Computed values

Q: What does r2SCAN with HSE06 band edges give for interstitial Ag in CuAu-ordered GaAlAs2 [P-4m2] (an ordered alloy) (remark: a lower state may be missing)?
A: The highest stable defect charge state is 1 e.